{"compound": "monoclinic Sb3AlNAs3", "space_group": "Cm", "system": "-3% (001) biaxial strain", "method": "r2SCAN", "remark": "doubtful: it relaxed to a cell whose proportions differ from the given one's by over 8%; without LO-TO splitting", "highest-frequency Γ mode without LO–TO splitting [1/cm]": 683}
{"compound": "tetragonal TiAu4Al3", "space_group": "P4/mmm", "method": "r2SCAN", "mean density of states in a window of roughly ±0.2 eV centred on EF [states/eV per atom]": 0.302}